| Formula | Space group | Functional | Remark | Result |
|---|---|---|---|---|
| Fe₅PtPdNi | Immm | PBEsol | - | magnetic moment per atom 1.82 Bohr magnetons per atom |
| Mn2GeCl6 | C2/m | LDA | - | highest spin moment of any atom 4.338 μ_B |
| Sc3In3TiSe8 | R-3m | MACE-MPA-0 (machine-learned potential) | - | second-order elastic constant C44 17.85 GPa; Poisson's ratio from the Hill-averaged bulk and shear moduli 0.212; longitudinal wave speed cL in a polycrystal 3.522 km/s; S-wave velocity of the polycrystalline material 2.130 km/s; θD^el 234.9 K |
| Mn8N | Fm-3m | PBEsol | doubtful | magnetic moment per atom 0.03 Bohr magnetons per atom |